Compound & Symmetry & Theory & Result \\
\hline
Mn2AgSe4 & Fd-3m, cubic & DFT (r2SCAN) & nearest neighbours (Mn–Se) 2.56 Å; nearest neighbours (Ag–Se) 2.57 Å \\
CrFe2Br8 & Cm, monoclinic & r2SCAN+U+rVV10 & nearest neighbours (Fe–Br) 2.29 Å; nearest neighbours (Cr–Br) 2.48 Å \\
Al2Pt7CaBa2 & R-3m, rhombohedral & DFT (r2SCAN) & nearest neighbours (Pt–Al) 2.48 Å; nearest neighbours (Pt–Pt) 2.78 Å; nearest neighbours (Ca–Al) 3.25 Å; nearest neighbours (Ba–Pt) 3.31 Å \\
InAu3Mg2Y3 & Amm2, orthorhombic & DFT (r2SCAN) & nearest neighbours (Mg–Au) 2.73 Å; nearest neighbours (Au–In) 2.88 Å; nearest neighbours (Y–Au) 3.04 Å \\
MgRbAsI6 & P312, trigonal & r2SCAN+rVV10 & nearest neighbours (As–I) 2.88 Å; nearest neighbours (Mg–I) 2.90 Å; nearest neighbours (Rb–I) 3.57 Å \\
C32H40Cl4N2Pd & P-1, triclinic & r2SCAN+rVV10 & nearest neighbours (H–C) 1.08 Å; nearest neighbours (C–C) 1.39 Å; nearest neighbours (N–C) 1.49 Å; nearest neighbours (Pd–Cl) 2.32 Å \\
GaNi2Zr2 & Immm, orthorhombic & DFT (r2SCAN) & nearest neighbours (Ni–Ni) 2.37 Å; nearest neighbours (Ni–Ga) 2.42 Å; nearest neighbours (Zr–Ni) 2.71 Å \\
IrRuLa2P2O2 & P-4m2, tetragonal & DFT (r2SCAN) & nearest neighbours (Ir–P) 2.34 Å; nearest neighbours (Ru–P) 2.34 Å; nearest neighbours (La–O) 2.37 Å \\
Cu2Co3MnO8 & P213 & r2SCAN+U & nearest neighbours (Cu–O) 1.87 Å; nearest neighbours (Co–O) 1.89 Å; nearest neighbours (Mn–O) 1.91 Å \\
TiSrH5 & Pnma, orthorhombic & DFT (r2SCAN) & nearest neighbours (Ti–H) 1.86 Å; nearest neighbours (Sr–H) 2.47 Å \\
CaAgAuIn & F-43m & DFT (r2SCAN) & nearest neighbours (Ag–In) 3.02 Å; nearest neighbours (Ca–Ag) 3.02 Å; nearest neighbours (Ca–Au) 3.02 Å \\
Sn2CuRhLa & P4/nmm, tetragonal & DFT (r2SCAN) & nearest neighbours (Rh–Sn) 2.59 Å; nearest neighbours (Cu–Sn) 2.64 Å; nearest neighbours (La–Cu) 3.43 Å \\